DFT results

formula	symmetry	case	functional	remark	maximum zone-center phonon frequency (no LO-TO splitting) [cm^-1]
scandium aluminate (ScAlO₃)	P6₃/mmc	-	DFT (PBEsol)	without LO-TO splitting	770
Cs₂AgCoCl₆	P3̄m1	-	DFT (PBEsol)	without LO-TO splitting	324
Pb₂CoPO₆	Fm3̄m	-	r2SCAN meta-GGA	without LO-TO splitting	667
TlLiHgTe₂	I4̄m2	-	AM05	without LO-TO splitting	272
hcp cadmium	-	external pressure of 4.5 GPa	DFT (PBEsol)	without LO-TO splitting	137
arsenic pentachloride (AsCl₅)	P6₃/mmc	-	DFT-LDA	without LO-TO splitting	397
PrIrSi	P4/nmm	-	PET-OMat-S (machine-learned potential)	without LO-TO splitting	345
PtAu4Ag4	I4/mmm	-	EAM (force field)	without LO-TO splitting	169